Calculated properties

Within r²SCAN, tetragonal Ca<sub>2</sub>OsO<sub>6</sub> (P4<sub>2</sub>/mnm) is found to have an energy above the convex hull of 0.0 meV atom⁻¹, a cohesion energy of 5.32 eV/atom, a ρ<sub>calc</sub> of 4.93 g/cm^3 and a spin-orbit-corrected formation energy per atom of -2.056 eV/atom.